First-principles data

C at the coincidence interface of Ru(0001) with β-Si<sub>3</sub>N<sub>4</sub>(0001), most stable site, one solute atom per 1.58 nm², matched at 25:3 surface cells, rotated by 30°, Si3N4 strained by 2.6% and 2.6% by DFT (r2SCAN) (remark: an idealized interface, with no sites tried inside the Si3N4) => minimum C-N distance from the solute 1.38 angstrom, QTAIM charge of the C solute -0.06 e, atomic volume of the C solute (Voronoi) 10.2 Å^3
C at the coincidence interface of Rh(111) with β-Si3N4(0001), most stable site, one solute atom per 1.56 nm², matched at 25:3 surface cells, rotated by 30°, Si3N4 strained by 2% and 2% by DFT (r2SCAN) (remark: an idealized interface, with no sites tried inside the Si3N4) => minimum C-N distance from the solute 1.34 angstrom, QTAIM charge of the C solute 0.27 e, atomic volume of the C solute (Voronoi) 9.3 Å^3